Calculated properties

| formula | symmetry | case | theory | remark | result |
|---|---|---|---|---|---|
| NiSi2 with an amorphous structure | - | melt-quenched, atoms at rest | PBEsol + Kubo-Greenwood | the same calculation in r2SCAN missed its lab check on glasses; such Si-rich glasses come out far too low; a learned potential made the glass | electrical resistivity in the T → 0 limit 148 μΩ-cm |
| AlZr | Cmcm | anti-site disordering, long-range order parameter 0.75, where 1 is ordered and 0 random, atoms at rest, averaged over directions | PBEsol + Kubo-Greenwood | not checked against measurements; a cell changed shape, which a film might not allow | ρ_res 162 μΩ-cm |
| scandium trialuminide (Al3Sc) | Pm-3m | N atoms randomly occupying interstitial sites, 12.0 per 100 lattice sites, atoms at rest, averaged over directions | PBEsol + Kubo-Greenwood | not checked against measurements | ρ_res 103 μΩ-cm; residual resistivity per unit defect concentration 8.6 μΩ cm per % of sites |
| tantalum nitride (TaN) | Fm-3m | random substitution of tantalum by silicon, 12.0 per 100 lattice sites, or 24% of the Ta sites, atoms at rest, averaged over directions | PBEsol + Kubo-Greenwood | not checked against measurements; the perfect host distorts too; part may come from the host's own distortion; many defects may have changed form on relaxing | ρ_res 210 μΩ-cm; residual resistivity per unit defect concentration 17 μΩ cm per % of sites |
| titanium nitride (TiN) | Fm-3m | random substitution of nitrogen by carbon, 5.8 per 100 lattice sites, or 12% of the N sites, atoms at rest, averaged over directions | LDA + Kubo-Greenwood on PBEsol geometries | not checked against measurements | ρ_res 3.7 μΩ-cm; residual resistivity per unit defect concentration 0.64 μΩ cm per % of sites |
| pentatungsten trisilicide (W5Si3) | I4/mcm | random substitution of tungsten by silicon, 6.2 per 100 lattice sites, or 10% of the W sites, atoms at rest, averaged over directions | LDA + Kubo-Greenwood on PBEsol geometries | not checked against measurements; spin-orbit coupling, which is left out, would probably raise it | ρ_res 133 μΩ-cm; residual resistivity per unit defect concentration 21 μΩ cm per % of sites |
| ruthenium aluminide (RuAl) | Pm-3m | H atoms randomly occupying interstitial sites, 2.8 per 100 lattice sites, atoms at rest, averaged over directions | r2SCAN + Kubo-Greenwood on PBEsol geometries | not checked against measurements | ρ_res 2.2 μΩ-cm; residual resistivity per unit defect concentration 0.78 μΩ cm per % of sites |
| nickel monoaluminide (NiAl) | Pm-3m | N atoms randomly occupying interstitial sites, 6.1 per 100 lattice sites, atoms at rest, averaged over directions | PBEsol + Kubo-Greenwood | not checked against measurements | ρ_res 84.2 μΩ-cm; residual resistivity per unit defect concentration 14 μΩ cm per % of sites |
| Al3Ni5 | Cmmm | random distribution of nickel vacancies, 6.2 per 100 lattice sites, or 10% of the Ni sites, atoms at rest, averaged over directions | r2SCAN + Kubo-Greenwood on PBEsol geometries | not checked against measurements; may be somewhat high, as the method gives the perfect crystal a resistivity too; a cell changed shape, which a film might not allow | ρ_res 58.5 μΩ-cm; residual resistivity per unit defect concentration 9.4 μΩ cm per % of sites |
| zirconium trialuminide (Al3Zr) | I4/mmm | random substitution of zirconium by aluminum, D023 structure, 12.0 per 100 lattice sites, or 48% of the Zr sites, atoms at rest, averaged over directions | PBEsol + Kubo-Greenwood | not checked against measurements | ρ_res 75.9 μΩ-cm; residual resistivity per unit defect concentration 6.3 μΩ cm per % of sites |
| rhodium (Rh) | Fm-3m | random substitution of rhodium by silicon, 2.9 per 100 lattice sites, atoms at rest, averaged over directions | r2SCAN + Kubo-Greenwood on PBEsol geometries | not checked against measurements | ρ_res 10.1 μΩ-cm; residual resistivity per unit defect concentration 3.5 μΩ cm per % of sites |
| AlIr | Pm-3m | H atoms randomly occupying interstitial sites, 6.1 per 100 lattice sites, atoms at rest, averaged over directions | LDA + Kubo-Greenwood on PBEsol geometries | not checked against measurements; over 15% unsure, as the sampled cells differ; the extrapolation to zero broadening is over 20% unsure; spin-orbit coupling, which is left out, would probably raise it; a cell changed shape, which a film might not allow; not fully relaxed | ρ_res 31.6 μΩ-cm; residual resistivity per unit defect concentration 5.2 μΩ cm per % of sites |
| tungsten disilicide (WSi2) | I4/mmm | random distribution of silicon vacancies, 3.2 per 100 lattice sites, or 5% of the Si sites, atoms at rest, averaged over directions | LDA + Kubo-Greenwood on PBEsol geometries | not checked against measurements; the host has few or slow carriers, so it may be off severalfold | ρ_res 98.8 μΩ-cm; residual resistivity per unit defect concentration 31 μΩ cm per % of sites |
| aluminum (Al) | Fm-3m | B atoms randomly occupying interstitial sites, 12.0 per 100 lattice sites, atoms at rest, averaged over directions | LDA + Kubo-Greenwood on PBEsol geometries | not checked against measurements | ρ_res 26.6 μΩ-cm; residual resistivity per unit defect concentration 2.2 μΩ cm per % of sites |
| IrAl3 | P63/mmc | random distribution of iridium vacancies, 6.2 per 100 lattice sites, or 25% of the Ir sites, atoms at rest, averaged over directions | PBEsol + Kubo-Greenwood | not checked against measurements; the perfect host distorts too; many defects may have changed form on relaxing | ρ_res 169 μΩ-cm; residual resistivity per unit defect concentration 27 μΩ cm per % of sites |
| zirconium nitride (ZrN) | Fm-3m | random substitution of nitrogen by hydrogen, 12.0 per 100 lattice sites, or 24% of the N sites, atoms at rest, averaged over directions | PBEsol + Kubo-Greenwood | not checked against measurements | ρ_res 149 μΩ-cm; residual resistivity per unit defect concentration 12 μΩ cm per % of sites |
| ditantalum nitride (Ta2N) | P-3m1 | random substitution of nitrogen by hydrogen, 3.0 per 100 lattice sites, or 9% of the N sites, atoms at rest, averaged over directions | r2SCAN + Kubo-Greenwood on PBEsol geometries | not checked against measurements | ρ_res 37.6 μΩ-cm; residual resistivity per unit defect concentration 12 μΩ cm per % of sites |
| Hf2Si | I4/mcm | randomly placed Si atoms on Hf sites, 6.2 per 100 lattice sites, or 9% of the Hf sites, atoms at rest, averaged over directions | r2SCAN + Kubo-Greenwood on PBEsol geometries | not checked against measurements | ρ_res 102 μΩ-cm; residual resistivity per unit defect concentration 16 μΩ cm per % of sites |
| amorphous VSi2 | - | melt-quenched, atoms at rest | LDA + Kubo-Greenwood on PBEsol geometries | the same calculation in r2SCAN missed its lab check on glasses; such Si-rich glasses come out far too low; not fully relaxed; a learned potential made the glass | electrical resistivity in the T → 0 limit 198 μΩ-cm |
| rhodium silicide (RhSi) | P213 | anti-site disordering, long-range order parameter 0.75, where 1 is ordered and 0 random, atoms at rest, averaged over directions | PBEsol + Kubo-Greenwood | not checked against measurements; the true value may be far higher, owing to localization; may be somewhat high, as the method gives the perfect crystal a resistivity too; the host has few or slow carriers, so it may be off severalfold; the lattice partly rebuilt itself on relaxing; not fully relaxed | ρ_res 313 μΩ-cm |
| Mo80O20 with an amorphous structure | - | melt-quenched, atoms at rest | PBEsol + Kubo-Greenwood | the same calculation in r2SCAN missed its lab check on glasses; a learned potential made the glass | electrical resistivity in the T → 0 limit 135 μΩ-cm |
| rhodium aluminide (RhAl) | Pm-3m | random substitution of aluminum by copper, 11.8 per 100 lattice sites, or 24% of the Al sites, atoms at rest, averaged over directions | LDA + Kubo-Greenwood on PBEsol geometries | not checked against measurements | ρ_res 39.3 μΩ-cm; residual resistivity per unit defect concentration 3.3 μΩ cm per % of sites |
| dinickel silicide (Ni2Si) | Pnma | anti-site disordering, long-range order parameter 0.91, where 1 is ordered and 0 random, atoms at rest, averaged over directions | r2SCAN + Kubo-Greenwood on PBEsol geometries | not checked against measurements | ρ_res 62.2 μΩ-cm |
| WC | P-6m2 | randomly placed H atoms on C sites, 2.9 per 100 lattice sites, or 6% of the C sites, atoms at rest, averaged over directions | PBEsol + Kubo-Greenwood | not checked against measurements; the extrapolation to zero broadening is over 20% unsure | ρ_res 71.1 μΩ-cm; residual resistivity per unit defect concentration 24 μΩ cm per % of sites |